DFT results

Lu2O12W3 in No. 167, (01-12) face; r2SCAN meta-GGA; ionization potential (IP): 8.37 eV
O6RhSbSn in No. 102, (110) face; r2SCAN meta-GGA; ionization potential (IP): 6.36 eV